Computed values

Compound  Symmetry  System  Functional  Remark  Result  measured
AuC₂GaTi₄  P6̄m2, hexagonal  -  r2SCAN+rVV10  -  D(E) averaged from about 0.4 eV below to about 0.4 eV above EF 0.532 states/eV per atom  -
B1 GaN  -  Eu_Ga, 1-in-27 replacement  DD-RSH-CAM  -  total magnetization of the cell 6 Bohr magnetons; max. atomic spin moment ms 5.929 Bohr magnetons  -
CN₄Sc₅  I4/m, tetragonal  (001) surface, 9.0 Å thick  optB88-vdW  -  vacuum work function 4.38 eV  -
scheelite-type O₄VY  I4₁/a, tetragonal  Li_V, 1-in-8 replacement  DFT-r2SCAN  -  ΔE_sub 10.46 eV  -
Ca2RhAl3  R-3m  Ta substituting for Ca, 1 in 8  BEEF-vdW  -  D(E) averaged from about 0.4 eV below to about 0.4 eV above EF 0.570 states/eV per atom  -
AsCrSe  P2₁3, cubic  Hᵢ×, 24-atom supercell, referenced to the pure elements  DFT-PBEsol  -  defect formation energy 0.52 eV  -
Mg2Si  Pnma  -  DFT-r2SCAN  -  unit cell dimension a 7.000 Å; unit cell dimension b 4.194 Å; c lattice constant 7.992 Å  -
Cl₆HOs  C2/m, monoclinic  Tc_Os, 1-in-4 replacement  DFT-HSE06  doubtful: it includes the strain energy of another functional's geometry  ΔE_sub -1.15 eV  -
galena (PbS)  Fm-3m  Tl substituting for Pb, 1 in 16  MS1  -  calculated occupied-unoccupied gap 0.000 eV  -
CuO₃Si  Pmma, orthorhombic  Mg_Si, dopant: Mg, 12.5%  r2SCAN+rVV10  not the ground state  total magnetization of the cell 6 Bohr magnetons; max. atomic spin moment ms 0.702 Bohr magnetons  -
GaInS₃  Cmc2₁, orthorhombic  two-dimensional crystal, 1L nanosheet  r2SCAN+D3(BJ)  -  energy of cleavage 0.28 J/m^2  -
FeB  Cmcm  (100) surface, 4.2 Å film  DFT-HSE06  doubtful  vacuum work function 4.34 eV  FeB (Pnma): work function 3.6 eV